Within r2SCAN+rVV10, the reaction O-SiHCl2* + H2O → O-SiCl2(OH)* + H2 (co-reactant's ligand exchange; following O-H* + SiHCl3 → O-SiHCl2* + HCl; the grafted Si is bonded to one O of the surface) on α-cristobalite SiO2(101) with 4.9 single silanols per nm² (1.63 nm² cell) is found to have an E$_{HOMO}$ (slab, vs. vacuum, before reaction) of -8.08 eV, an energy of the slab's lowest unoccupied state relative to the vacuum level before reaction of -1.37 eV and a change in outward electric dipole moment per cell on forming the activated complex from the unreacted surface of -0.67 e Å.